Computed values

We ran r2SCAN+U on monoclinic Ni₃MnO₅ [C2/m] and found that its magnetic moment is 0.00 μB/atom.

When triclinic Ag₇V₂F₉ [P1] is calculated with DFT (r2SCAN), the magnetic moment is 0.00 μB/atom.

When BaPbF4 [I41/amd] is calculated with DFT (r2SCAN), the magnetic moment is 0.00 μB/atom.

We ran DFT (r2SCAN) on tetragonal IrAu₃Zn₄ [I4/mmm] and found that its magnetic moment is 0.00 μB/atom.

When trigonal MgZrBr₃Cl₃ [P3̄1m] is calculated with DFT-PBE, the magnetic moment is 0.00 μB/atom.

When monoclinic indium orthotantalate is calculated with r2SCANh, the magnetic moment is 0.00 μB/atom.

When monoclinic Th₃C₂N₃ [Cm] is calculated with DFT-PBE, the magnetic moment is 0.00 μB/atom.

We ran DFT (r2SCAN) on cubic Ni₃HgN [Pm3̄m] and found that its magnetic moment is 0.00 μB/atom.

When monoclinic Ba₂CoAs₂ [C2/m] is calculated with DFT (r2SCAN), the magnetic moment is 0.00 μB/atom.

When LaRh2Si2 [I4/mmm] is calculated with DFT-PBEsol, the magnetic moment is 0.00 μB/atom.

When Pb2OF2 [Pnma] is calculated with r2SCAN+rVV10, the magnetic moment is 0.00 μB/atom.

When monoclinic Cr₃Mn₅As₈ [C2/m] is calculated with DFT (r2SCAN), the magnetic moment is 1.73 μB/atom.

When orthorhombic ScSI [Pmmn] is calculated with HSE06+D3, the magnetic moment is 0.00 μB/atom.

When tetragonal TlIn₃Se₄ [I422] is calculated with DFT (r2SCAN), the magnetic moment is 0.00 μB/atom.

When PbSeO3 [Pnma] is calculated with DFT-PBE, the magnetic moment is 0.00 μB/atom.

When trigonal Bi₂C₄₀(CO₃)₃ [P3] is calculated with r2SCAN+rVV10, the magnetic moment is 0.00 μB/atom.

We ran r2SCAN+U on rhombohedral Cd₂NiWO₆ [R3̄] and found that its magnetic moment is 0.00 μB/atom.

We ran DFT (r2SCAN) on orthorhombic NaCaVO₄ [Cmcm] and found that its magnetic moment is 0.00 μB/atom.

When NaAgF4 [I4/mcm] is calculated with DFT-PBEsol, the magnetic moment is 0.00 μB/atom.

We ran DFT (r2SCAN) on monoclinic RbLuF₄ [P2₁/m] and found that its magnetic moment is 0.00 μB/atom.

When tetragonal Cs₂KOsO₅F [P4mm] is calculated with DFT (r2SCAN), the magnetic moment is 0.00 μB/atom.

We ran DFT (r2SCAN) on rhombohedral NaRuO₃ [R3̄] and found that its magnetic moment is 0.00 μB/atom.

When cubic Ti₄Ta₃V [Im3̄m] is calculated with DFT (r2SCAN), the magnetic moment is 0.00 μB/atom.

Measurements on Fe3Pt (Cu3Au (L1_2) type, ordered, Pm-3m) find a saturation moment per atom of 2.2 μB (extrapolated to 0 K, magnetization). When hexagonal Fe₃Pt [P6₃/mmc] is calculated with DFT (r2SCAN), the magnetic moment is 2.36 μB/atom.

We ran DFT (r2SCAN) on Cs3Ta(O2)4 [I-42m] and found that its magnetic moment is 0.00 μB/atom.

We ran DFT-PBE on ScVNi2Si2 [Pmn21] and found that its magnetic moment is 0.00 μB/atom.

When tetragonal ThAsS [P4/nmm] is calculated with DFT-PBE, the magnetic moment is 0.00 μB/atom.

We ran DFT (r2SCAN) on orthorhombic W₂IrB₂ [Pnnm] and found that its magnetic moment is 0.00 μB/atom.

We ran r2SCAN+rVV10 on triclinic (H₃O)H₂PO₃ [P1] and found that its magnetic moment is 0.00 μB/atom.

When cubic Rh₃Ge [Pm3̄m] is calculated with DFT-PBE, the magnetic moment is 0.00 μB/atom.

We ran DFT-PBEsol on MgTa3C4 [Pm-3m] and found that its magnetic moment is 0.00 μB/atom.

We ran optB86b-vdW on TlF [R-3c] and found that its magnetic moment is 0.00 μB/atom.